Simulation summary

Crystal  Space group  Case  Functional  Remark  Result
YBa2Cu3O7  Pmmm  +2% uniaxial strain along [100]  WC  doubtful  mean density of states in a window of roughly ±0.4 eV centred on EF 0.351 states/eV per atom
V5TaN6  P-6m2, no. 187  using the TaW5N6 cell parameters  PW91  -  mean density of states in a window of roughly ±0.4 eV centred on EF 0.231 states/eV per atom
Bi3GaIn2  C222, no. 21  ε_biax = +1.6% in the (100) plane, all other strains zero  DFT-PBEsol  -  mean density of states in a window of roughly ±0.4 eV centred on EF 0.381 states/eV per atom; mean in-plane stress (negative in compression) 1.413 GPa
Ni8GeSi3  Imm2  at 6 GPa  DFT-PBEsol  -  mean density of states in a window of roughly ±0.4 eV centred on EF 0.493 states/eV per atom
SnCoO2  Pmmm  -  LDA (VWN)  doubtful  mean density of states in a window of roughly ±0.4 eV centred on EF 0.791 states/eV per atom
BiAu  P4/mmm, no. 123  -  DFT-PBEsol  -  mean density of states in a window of roughly ±0.4 eV centred on EF 0.420 states/eV per atom; orientationally averaged unscreened plasma frequency 8.480 eV; basal-plane Drude plasma energy ħω_p 8.494 eV; Drude ħω_p (c-axis component) 8.453 eV; product of resistivity and electron mean free path, averaged over directions 8.799 10⁻¹⁶ Ω m²; resistivity–mean free path product in the basal plane 8.717 10⁻¹⁶ Ω m²
delta3-MoN  -  -0.5% isotropic strain within the (0001) plane  DFT-PBE  -  mean density of states in a window of roughly ±0.4 eV centred on EF 0.413 states/eV per atom; E_strain 0.934 meV/atom; mean in-plane stress (negative in compression) -2.971 GPa
ordered Sn0.25Ge1.75Pb  Cm, no. 8  -  DFT-PBEsol  -  mean density of states in a window of roughly ±0.4 eV centred on EF 0.241 states/eV per atom
Ru2Ta4C3N3  P-62m, no. 189  -1.5% isotropic strain within the (10-10) plane  DFT-PBE  doubtful  mean density of states in a window of roughly ±0.4 eV centred on EF 0.541 states/eV per atom
MoV2TiN4  P-3m1, no. 164  ordering with P-3m1 symmetry, 9% of pairs unlike  TPSS  -  mean density of states in a window of roughly ±0.4 eV centred on EF 0.416 states/eV per atom
TaNbC2  Fd-3m  -  LDA (VWN)  -  mean density of states in a window of roughly ±0.4 eV centred on EF 0.341 states/eV per atom
CrTiNbN3  P-3m1  -  DFT-PBEsol  -  mean density of states in a window of roughly ±0.4 eV centred on EF 0.465 states/eV per atom; spin polarization near EF 1.73 %; largest atomic spin magnetic moment 2.137 μB
Bi2Mn2Ba2O  P63/mmc, no. 194  -  DFT-PBE  not the ground state  mean density of states in a window of roughly ±0.4 eV centred on EF 0.406 states/eV per atom; spin polarization near EF -27.68 %; largest atomic spin magnetic moment 4.093 μB
Ni6Pt  R-3m, no. 166  ferromagnetic order  DFT-PBE  -  mean density of states in a window of roughly ±0.4 eV centred on EF 1.534 states/eV per atom; spin polarization near EF -66.32 %; largest atomic spin magnetic moment 0.702 μB
La3TiAl2O9  P4/mmm  -  DFT-r2SCAN  -  mean density of states in a window of roughly ±0.4 eV centred on EF 0.152 states/eV per atom; spin polarization near EF 57.93 %; largest atomic spin magnetic moment 0.686 μB
Sn6CuAu5  P-3m1, no. 164  +1.6% isotropic strain within the (0001) plane  DFT-r2SCAN  -  mean density of states in a window of roughly ±0.4 eV centred on EF 0.327 states/eV per atom; E_strain 5.643 meV/atom; mean in-plane stress (negative in compression) 2.452 GPa
NbTa2C3  C2/m, no. 12  -  DFT-PBE  -  mean density of states in a window of roughly ±0.4 eV centred on EF 0.311 states/eV per atom
NbV2TiO8  Immm, no. 71  -  DFT-PBEsol  -  mean density of states in a window of roughly ±0.4 eV centred on EF 0.469 states/eV per atom; spin polarization near EF 85.85 %; largest atomic spin magnetic moment 1.028 μB
Ti3V2Si3  P63/mcm  -  revTPSS  -  mean density of states in a window of roughly ±0.4 eV centred on EF 0.668 states/eV per atom
Ta5Ti3C4  P3m1, no. 156  uniaxial strain ε = -1% along [0001]  DFT-PBEsol  doubtful: the average over energy may be far from the value at the Fermi level itself, and can even change the other way  mean density of states in a window of roughly ±0.4 eV centred on EF 0.620 states/eV per atom
LiSr2Ge3  Pnnm  -3% uniaxial strain along [010]  DFT-PBE  -  mean density of states in a window of roughly ±0.4 eV centred on EF 0.237 states/eV per atom
VGe2Sb  P3m1, no. 156  external pressure of 4 GPa  DFT (LDA)  -  mean density of states in a window of roughly ±0.4 eV centred on EF 0.702 states/eV per atom
V2W2Se3Te5  P3m1, no. 156  -  DFT (LDA)  -  mean density of states in a window of roughly ±0.4 eV centred on EF 0.431 states/eV per atom; spin polarization near EF -18.28 %; largest atomic spin magnetic moment 0.677 μB
ordered ReS1.25Se0.75  Pm, no. 6  -  optB88-vdW  -  mean density of states in a window of roughly ±0.4 eV centred on EF 0.300 states/eV per atom